We ran HSE06 on r2SCAN geometries on an O atom (bonded to 1 In and 2 Zn; 2.14 Å from the defect) at interstitial H (charge +1; as a hydroxyl; nearest metals Zn at 2.5 Å, Ga at 2.5 Å, In at 2.6 Å, Zn at 2.6 Å and In at 2.9 Å) in am-InGaZnO$_{4}$ (remark: such values missed their lab check; a learned potential made the glass; includes a lasting rearrangement of the glass) and found that its C_Q (e²qQ/h) of ¹⁷O is 4.92 MHz.